Computed values

## cubic Zn4SeS3 [P-43m], aluminum interstitial, alloy with ordered site occupancies
HSE06 hybrid DFT results
remark: the guest may have taken a host atom's site
d_min(Al–S), q = +1: 2.36 Å